Computed values

non-polar orthorhombic (Pbcn) HfO2 with Al on 12.5% of the cation sites and Nb on 12.5% of the cation sites, stress-free, one quasi-random Hf24Al4Nb4O64 cell by r2SCAN+rVV10 → mean Bader net atomic charge on aluminum 2.60 e, mean Bader net atomic charge on hafnium 2.73 e, mean Bader net atomic charge on niobium 2.89 e, mean Bader net atomic charge on oxygen -1.37 e
halite-type Al₀.₆₇Sc₀.₃₃N with indium replacing 16.7% of the host cations, fully relaxed Al₂₄Sc₁₆In₈N₄₈ supercell, one special quasi-random structure by r2SCAN+rVV10 → mean Bader net atomic charge on aluminum 2.51 e, mean Bader net atomic charge on scandium 1.91 e, mean Bader net atomic charge on indium 1.65 e, mean Bader net atomic charge on nitrogen -2.17 e
halite-type Al₀.₆₇Sc₀.₃₃N with yttrium replacing 2.08% of the host cations, fully relaxed Al₃₁Sc₁₆YN₄₈ supercell, one special quasi-random structure by r2SCAN+rVV10 → mean Bader net atomic charge on aluminum 2.52 e, mean Bader net atomic charge on scandium 1.89 e, mean Bader net atomic charge on yttrium 1.95 e, mean Bader net atomic charge on nitrogen -2.30 e
boron-doped wurtzite Al₀.₇₅Sc₀.₂₅N (8.33% of cation sites), (0001) film, biaxial strain ε = -3%, one quasi-random cation arrangement in an Al₃₂Sc₁₂B₄N₄₈ cell by r2SCAN+rVV10 → mean Bader net atomic charge on aluminum 2.50 e, mean Bader net atomic charge on boron 2.26 e, mean Bader net atomic charge on scandium 1.87 e, mean Bader net atomic charge on nitrogen -2.32 e
wurtzite AlN with 8.33% Zn and 8.33% Si on the cation sublattice, fully relaxed Al₄₀Zn₄Si₄N₄₈ supercell, one special quasi-random structure by r2SCAN+rVV10 → mean Bader net atomic charge on aluminum 2.50 e, mean Bader net atomic charge on zinc 1.10 e, mean Bader net atomic charge on silicon 3.14 e, mean Bader net atomic charge on nitrogen -2.44 e
wurtzite-structure Al₀.₆₇Sc₀.₃₃N with 12.5% cation-site occupancy by titanium and 4.17% charge-compensating metal-site vacancies, fully relaxed Al₂₄Sc₁₆Ti₆N₄₈ supercell, one special quasi-random structure by r2SCAN+rVV10 → mean Bader net atomic charge on aluminum 2.50 e, mean Bader net atomic charge on scandium 1.89 e, mean Bader net atomic charge on titanium 2.04 e, mean Bader net atomic charge on nitrogen -2.13 e
Ca+Hf co-substituted AlN in the zinc blende structure (cation site fractions: Ca 25%, Hf 25%), fully relaxed Al₂₄Ca₁₂Hf₁₂N₄₈ supercell, one special quasi-random structure by r2SCAN+rVV10 → mean Bader net atomic charge on aluminum 2.47 e, mean Bader net atomic charge on hafnium 2.27 e, mean Bader net atomic charge on calcium 1.43 e, mean Bader net atomic charge on nitrogen -2.16 e
wurtzite AlN with 16.7% Mg and 16.7% Si on the cation sublattice, (0001) film, biaxial strain ε = -3%, one quasi-random cation arrangement in an Al₃₂Mg₈Si₈N₄₈ cell by r2SCAN+rVV10 → mean Bader net atomic charge on aluminum 2.50 e, mean Bader net atomic charge on magnesium 1.69 e, mean Bader net atomic charge on silicon 3.16 e, mean Bader net atomic charge on nitrogen -2.48 e
wurtzite AlN with 12.5% Ca and 12.5% Hf on the cation sublattice, fully relaxed Al₃₆Ca₆Hf₆N₄₈ supercell, one special quasi-random structure by r2SCAN+rVV10 → mean Bader net atomic charge on aluminum 2.49 e, mean Bader net atomic charge on hafnium 2.31 e, mean Bader net atomic charge on calcium 1.43 e, mean Bader net atomic charge on nitrogen -2.34 e
B1-phase AlN with Be occupying 4.17% and Hf occupying 4.17% of cation sites, fully relaxed Al₄₄Be₂Hf₂N₄₈ supercell, one special quasi-random structure by r2SCAN+rVV10 → mean Bader net atomic charge on aluminum 2.54 e, mean Bader net atomic charge on hafnium 2.42 e, mean Bader net atomic charge on beryllium 1.75 e, mean Bader net atomic charge on nitrogen -2.50 e
layered hexagonal (held flat) Al0.67Sc0.33N with Hf on 18.8% of the cation sites and compensating vacancies on 6.25% of the cation sites, stress-free, one quasi-random Al20Sc16Hf9N48 cell by r2SCAN+rVV10 → mean Bader net atomic charge on aluminum 2.50 e, mean Bader net atomic charge on scandium 1.89 e, mean Bader net atomic charge on hafnium 2.34 e, mean Bader net atomic charge on nitrogen -2.11 e
P21/c ZrO₂ co-doped with 6.25% Al and 3.12% Ce on the cation sublattice, charge-compensated by vacancies on 1.56% of O sites, fully relaxed Zr₂₉Al₂CeO₆₃ supercell, one special quasi-random structure by r2SCAN+rVV10 → mean Bader net atomic charge on aluminum 2.59 e, mean Bader net atomic charge on zirconium 2.68 e, mean Bader net atomic charge on cerium 2.40 e, mean Bader net atomic charge on oxygen -1.35 e
B1-phase AlN with Zn occupying 4.17% and Si occupying 4.17% of cation sites, fully relaxed Al₄₄Zn₂Si₂N₄₈ supercell, one special quasi-random structure by r2SCAN+rVV10 → mean Bader net atomic charge on aluminum 2.54 e, mean Bader net atomic charge on silicon 3.15 e, mean Bader net atomic charge on zinc 1.22 e, mean Bader net atomic charge on nitrogen -2.52 e
zinc-blende-type AlN alloyed with Gd at a cation fraction of 33.3%, fully relaxed Al₃₂Gd₁₆N₄₈ supercell, one special quasi-random structure by r2SCAN+rVV10 → mean Bader net atomic charge on aluminum 2.47 e, mean Bader net atomic charge on gadolinium 1.83 e, mean Bader net atomic charge on nitrogen -2.26 e
zinc blende Al₀.₇₅Sc₀.₂₅N doped with Zr on 12.5% of cation sites, charge-compensated by cation vacancies on 4.17% of cation sites, fully relaxed Al₂₈Sc₁₂Zr₆N₄₈ supercell, one special quasi-random structure by r2SCAN+rVV10 → mean Bader net atomic charge on aluminum 2.48 e, mean Bader net atomic charge on scandium 1.88 e, mean Bader net atomic charge on zirconium 2.26 e, mean Bader net atomic charge on nitrogen -2.20 e
layered hexagonal (held flat) AlN with Lu on 16.7% of the cation sites, clamped to the wurtzite phase's (0001) plane at +2% biaxial strain, one quasi-random Al40Lu8N48 cell by r2SCAN+rVV10 → mean Bader net atomic charge on aluminum 2.52 e, mean Bader net atomic charge on lutetium 1.91 e, mean Bader net atomic charge on nitrogen -2.41 e
aluminum-doped HfO₂ in the polar Pca2_1 phase, Al on 6.25% of cation sites with compensating V_O on 1.56% of O sites, (111) film, biaxial strain ε = -2%, one quasi-random cation arrangement in a Hf₃₀Al₂O₆₃ cell by r2SCAN+rVV10 (remark: the polar phase is strongly distorted) → mean Bader net atomic charge on aluminum 2.59 e, mean Bader net atomic charge on hafnium 2.72 e, mean Bader net atomic charge on oxygen -1.38 e
polar orthorhombic (Pca21) HfO2 with Al on 12.5% of the cation sites and compensating vacancies on 3.12% of the O sites, with the dopants filling adjacent cation planes in turn, normal to the polar phase's b axis, stress-free, Hf28Al4O62 cell by r2SCAN+rVV10 → mean Bader net atomic charge on aluminum 2.59 e, mean Bader net atomic charge on hafnium 2.73 e, mean Bader net atomic charge on oxygen -1.40 e
layered hexagonal (held flat) AlN with Zn on 4.17% of the cation sites and Zr on 4.17% of the cation sites, stress-free, one quasi-random Al44Zn2Zr2N48 cell by r2SCAN+rVV10 → mean Bader net atomic charge on aluminum 2.52 e, mean Bader net atomic charge on zinc 1.15 e, mean Bader net atomic charge on zirconium 2.33 e, mean Bader net atomic charge on nitrogen -2.46 e
zinc blende AlN with Y on 41.7% of the cation sites, stress-free, one quasi-random Al28Y20N48 cell by r2SCAN+rVV10 → mean Bader net atomic charge on aluminum 2.47 e, mean Bader net atomic charge on yttrium 1.94 e, mean Bader net atomic charge on nitrogen -2.25 e
wurtzite Al0.75Sc0.25N with La on 16.7% of the cation sites, (0001) film at +3% biaxial strain, one quasi-random Al28Sc12La8N48 cell by r2SCAN+rVV10 → mean Bader net atomic charge on aluminum 2.47 e, mean Bader net atomic charge on lanthanum 1.82 e, mean Bader net atomic charge on scandium 1.89 e, mean Bader net atomic charge on nitrogen -2.22 e
wurtzite AlN with B on 8.33% of the cation sites and Y on 8.33% of the cation sites, stress-free, one quasi-random Al40B4Y4N48 cell by r2SCAN+rVV10 → mean Bader net atomic charge on aluminum 2.49 e, mean Bader net atomic charge on boron 2.20 e, mean Bader net atomic charge on yttrium 1.96 e, mean Bader net atomic charge on nitrogen -2.43 e
wurtzite AlN with 25% Sr and 25% Ti on the cation sublattice, fully relaxed Al₂₄Sr₁₂Ti₁₂N₄₈ supercell, one special quasi-random structure by r2SCAN+rVV10 → mean Bader net atomic charge on aluminum 2.48 e, mean Bader net atomic charge on strontium 1.44 e, mean Bader net atomic charge on titanium 1.98 e, mean Bader net atomic charge on nitrogen -2.09 e
wurtzite AlN doped with Be on 12.5% of cation sites and charge-compensated by vacancies on 4.17% of the N sites, fully relaxed Al₄₂Be₆N₄₆ supercell, one special quasi-random structure by r2SCAN+rVV10 → mean Bader net atomic charge on aluminum 2.50 e, mean Bader net atomic charge on beryllium 1.72 e, mean Bader net atomic charge on nitrogen -2.50 e